DFT results

Al2CuIr2FeTi2 [P-4m2, no. 115], Va_Ti⁰, 32-atom cell / HSE12 / density of states N(E) averaged over approximately E_F ± 0.4 eV: 0.216 states/eV per atom
BaRh2Zn [R3m], (11-20) surface, 4.4 Å film / HSE06 / valence band maximum below the vacuum level: 3.83 eV
Sn2Cu2La3(100) [Immm, no. 71], 6.6 Å film / LDA (remark: doubtful: it includes the strain energy of another functional's geometry) / specific surface energy: 1.22 J/m2
scandium sesquiselenide (Sc2Se3), Pb_Sc in a sheet, 1 in 14 / HISS (remark: doubtful) / CBM depth below vacuum: 6.09 eV